{"compound": "β-dichromium nitride", "system": "indium at the chromium position, 1 in 18", "method": "DFT (r2SCAN)", "DOS near EF (about ±0.4 eV) [states/eV per atom]": 0.986}
{"compound": "cubic Sc3Ga", "space_group": "#221", "system": "neutral carbon interstitial defect, 32-atom cell", "method": "hybrid DFT (HSE06)", "DOS near EF (about ±0.4 eV) [states/eV per atom]": 0.990}
{"compound": "Ti5Sn2", "space_group": "C2/m", "system": "neutral Sn vacancy, 28-atom cell", "method": "HSEsol", "DOS near EF (about ±0.4 eV) [states/eV per atom]": 0.701}
{"compound": "cubic Ca8PN4", "space_group": "#216", "method": "DFT (PBEsol)", "remark": "doubtful: the average over energy may be far from the value at the Fermi level itself, and can even change the other way", "DOS near EF (about ±0.4 eV) [states/eV per atom]": 0.196}
{"compound": "tetragonal BaCuCrAs2", "space_group": "#119", "system": "neutral chromium vacancy, 25-atom cell", "method": "DFT (PBEsol)", "DOS near EF (about ±0.4 eV) [states/eV per atom]": 0.474, "spin polarization around the Fermi energy [%]": 74.55, "net spin magnetic moment per cell [Bohr magnetons]": 8.986, "largest single-site spin moment (m_max) [Bohr magnetons]": 2.293}
{"compound": "orthorhombic Mn2PtNi9", "space_group": "#65", "method": "HSE03", "DOS near EF (about ±0.4 eV) [states/eV per atom]": 0.329, "spin polarization around the Fermi energy [%]": -36.81, "largest single-site spin moment (m_max) [Bohr magnetons]": 3.953}
{"compound": "tetragonal La2Rh3NiAs4", "space_group": "#115", "method": "v2-sregTM", "DOS near EF (about ±0.4 eV) [states/eV per atom]": 0.639}
{"compound": "Nb2Mo6CN7", "space_group": "P3m1", "system": "P substituting for N (site 6 of 7), 14.3% P", "method": "BLYP", "DOS near EF (about ±0.4 eV) [states/eV per atom]": 0.409}
{"compound": "Y2IrNi", "space_group": "Fm-3m", "system": "Ca substituting for Y, 1 in 16", "method": "hybrid DFT (HSE06)", "DOS near EF (about ±0.4 eV) [states/eV per atom]": 0.408}
{"compound": "rhombohedral Hf2NbTi2C5", "space_group": "#166", "system": "vanadium at the titanium position, 1 in 8", "method": "r2SCAN+SOC", "DOS near EF (about ±0.4 eV) [states/eV per atom]": 0.233}
{"compound": "tetragonal Nb2VSi2", "space_group": "#127", "system": "neutral niobium vacancy, 30-atom cell", "method": "r2SCAN+SOC", "DOS near EF (about ±0.4 eV) [states/eV per atom]": 0.552}
{"compound": "cubic Sr6Mg2N", "space_group": "#225", "system": "neutral strontium vacancy, 36-atom cell", "method": "OFR2", "DOS near EF (about ±0.4 eV) [states/eV per atom]": 0.944}
{"compound": "tetragonal Hf3Ru2Ir", "space_group": "#123", "system": "neutral ruthenium-on-iridium antisite, 24-atom cell", "method": "HSEsol", "DOS near EF (about ±0.4 eV) [states/eV per atom]": 0.347}
{"compound": "monoclinic ZrCu5Al7", "space_group": "#5", "system": "neutral zirconium-on-aluminum antisite (next to 9 Al, 4 Cu and 1 Zr), 26-atom cell", "method": "DFT (r2SCAN)", "DOS near EF (about ±0.4 eV) [states/eV per atom]": 0.313}
{"compound": "trigonal Ta3MnGa2C2", "space_group": "#156", "system": "niobium at the tantalum position (site 2 of 3), 1 in 12", "method": "DFT (r2SCAN)", "DOS near EF (about ±0.4 eV) [states/eV per atom]": 0.317, "spin polarization around the Fermi energy [%]": -18.76, "net spin magnetic moment per cell [Bohr magnetons]": 11.94, "largest single-site spin moment (m_max) [Bohr magnetons]": 3.061}
{"compound": "monoclinic Sc2AgGa2", "space_group": "#12", "method": "DFT (PBEsol)", "DOS near EF (about ±0.4 eV) [states/eV per atom]": 0.669}
{"compound": "Sc3CF3", "space_group": "R-3", "method": "r2SCAN+D3(BJ)-ATM", "DOS near EF (about ±0.4 eV) [states/eV per atom]": 0.391}
{"compound": "Heusler FeCo2Ge", "system": "zinc at the cobalt position, 1 in 16", "method": "DFT (PBEsol)", "DOS near EF (about ±0.4 eV) [states/eV per atom]": 1.056, "net spin magnetic moment per cell [Bohr magnetons]": 42.24, "largest single-site spin moment (m_max) [Bohr magnetons]": 2.764}
{"compound": "TiTaNbC3", "space_group": "P3m1", "system": "neutral Ta vacancy (site 1 of 2), 48-atom cell", "method": "MS-B86bl", "DOS near EF (about ±0.4 eV) [states/eV per atom]": 0.282}
{"compound": "hexagonal BaMg6Ag4", "space_group": "#187", "method": "r2SCAN+SOC", "DOS near EF (about ±0.4 eV) [states/eV per atom]": 0.513}
{"compound": "tetragonal Ca2Pt3CuGa4", "space_group": "#115", "method": "DFT (r2SCAN)", "DOS near EF (about ±0.4 eV) [states/eV per atom]": 0.462}
{"compound": "orthorhombic Si4C", "space_group": "#44", "system": "bismuth at the silicon position (site 2 of 5), 1 in 40", "method": "DFT (LDA)", "DOS near EF (about ±0.4 eV) [states/eV per atom]": 0.110}
{"compound": "UPtGa", "space_group": "P-62m", "method": "hybrid DFT (HSE06)", "DOS near EF (about ±0.4 eV) [states/eV per atom]": 0.435, "spin polarization around the Fermi energy [%]": 12.98, "largest single-site spin moment (m_max) [Bohr magnetons]": 2.134}
{"compound": "AgCrTeF2", "space_group": "P2/m", "system": "Cl substituting for F, 1 in 12", "method": "DFT (r2SCAN)", "DOS near EF (about ±0.4 eV) [states/eV per atom]": 0.202, "spin polarization around the Fermi energy [%]": 49.27, "net spin magnetic moment per cell [Bohr magnetons]": 20.39, "largest single-site spin moment (m_max) [Bohr magnetons]": 2.958}
{"compound": "trigonal Hf3TiS4Se4", "space_group": "#164", "system": "neutral hafnium interstitial, 36-atom cell", "method": "rVV10", "DOS near EF (about ±0.4 eV) [states/eV per atom]": 0.363}
{"compound": "L21 TiCo2Al", "system": "copper at the titanium position, 12.5% Cu", "method": "DFT (r2SCAN)", "DOS near EF (about ±0.4 eV) [states/eV per atom]": 0.432, "spin polarization around the Fermi energy [%]": 35.90, "net spin magnetic moment per cell [Bohr magnetons]": 10.84, "largest single-site spin moment (m_max) [Bohr magnetons]": 1.105}
{"compound": "orthorhombic LaNi4Si", "space_group": "#65", "system": "neutral lanthanum vacancy, 36-atom cell", "method": "DFT (r2SCAN)", "DOS near EF (about ±0.4 eV) [states/eV per atom]": 0.626}
{"compound": "hexagonal TiNbCo6", "space_group": "#187", "method": "rev-vdW-DF2", "remark": "doubtful: the average over energy may be far from the value at the Fermi level itself, and can even change the other way", "DOS near EF (about ±0.4 eV) [states/eV per atom]": 1.266}
{"compound": "rhombohedral Ti2Zr2MoC5", "space_group": "#160", "system": "neutral zirconium-on-titanium antisite (site 2 of 2), 40-atom cell", "method": "hybrid DFT (HSE06)", "DOS near EF (about ±0.4 eV) [states/eV per atom]": 0.169}
{"compound": "trigonal W3VS4Se4", "space_group": "#156", "system": "neutral sulfur vacancy (site 1 of 4), 36-atom cell", "method": "rVV10", "DOS near EF (about ±0.4 eV) [states/eV per atom]": 0.183, "spin polarization around the Fermi energy [%]": -27.20, "net spin magnetic moment per cell [Bohr magnetons]": 2.626, "largest single-site spin moment (m_max) [Bohr magnetons]": 0.803}
{"compound": "cubic Ti3Zn3N", "space_group": "#227", "system": "molybdenum at the titanium position, 1 in 12", "method": "hybrid DFT (HSE06)", "DOS near EF (about ±0.4 eV) [states/eV per atom]": 0.444}
{"compound": "tetragonal YGa6", "space_group": "#125", "method": "DFT (LDA)", "DOS near EF (about ±0.4 eV) [states/eV per atom]": 0.171}